Calculated properties

* AgCu2BiF8 (I-4), neutral F vacancy (site 1 of 2), 24-atom cell: r2SCAN+D3(BJ) net μ_spin per cell 3 μB, highest spin magnetic moment among all atomic sites 0.686 μB
* rutile SnO₂, Cr-on-Sn substitution (CrSn), 1 out of 8: TM net μ_spin per cell 2 μB, highest spin magnetic moment among all atomic sites 1.943 μB
* trigonal Hf₄ZrS₉Se (P3m1), neutral native Hf interstitial (Hfᵢ), 60 atoms/cell: rVV10 (remark: doubtful) net μ_spin per cell 0.488 μB, highest spin magnetic moment among all atomic sites 0.036 μB
* orthorhombic Mg₂MnO₃ (Immm), Al-on-Mn substitution (AlMn), 1 out of 6: PBEsol (remark: doubtful: it relaxed to a cell whose proportions differ from the given one's by over 8%) net μ_spin per cell 4.45 μB, highest spin magnetic moment among all atomic sites 4.068 μB
* orthorhombic AlPS₂Se₂ (P222), neutral missing Al atom (VAl) (next to 4 S), 24 atoms/cell: rVV10 net μ_spin per cell 1 μB, highest spin magnetic moment among all atomic sites 0.259 μB
* Mg3Zn4O7 (Imm2), neutral Zn vacancy (site 2 of 2), 28-atom cell: PBEsol+D3(BJ) net μ_spin per cell 2 μB, highest spin magnetic moment among all atomic sites 0.423 μB
* tetragonal CdZnI₄ (P4̄m2), Te-on-I substitution (TeI) (next to 2 Cd), 1 out of 16: rVV10 net μ_spin per cell 1 μB, highest spin magnetic moment among all atomic sites 0.455 μB
* melilite-type Be₂Y₂SiO₇, neutral native Y interstitial (Yᵢ), 48 atoms/cell: mBEEF net μ_spin per cell 1 μB, highest spin magnetic moment among all atomic sites 0.575 μB
* orthorhombic GeSi₃ (Pmm2), neutral missing Si atom (VSi) (next to 1 Ge and 3 Si), 32 atoms/cell: mBJ (remark: doubtful: the moment doesn't fit the electron count, so bands are partly filled on this k-mesh) net μ_spin per cell 1.031 μB, highest spin magnetic moment among all atomic sites 0.213 μB
* triclinic ScSb₃Se₄Te₂ (P1), neutral missing Sb atom (VSb) (site 3 of 3), 30 atoms/cell: rVV10 (remark: doubtful) net μ_spin per cell 0.442 μB, highest spin magnetic moment among all atomic sites 0.098 μB
* monoclinic Sr₂CaSnTe₄ (P2/m), Al-on-Sn substitution (AlSn), 1 out of 4: PBEsol net μ_spin per cell 0.999 μB, highest spin magnetic moment among all atomic sites 0.338 μB
* monoclinic MgZn₃W₄O₁₆ (P2), N-on-O substitution (NO) (site 8 of 8), 1 out of 32: Hartree-Fock net μ_spin per cell 1 μB, highest spin magnetic moment among all atomic sites 0.764 μB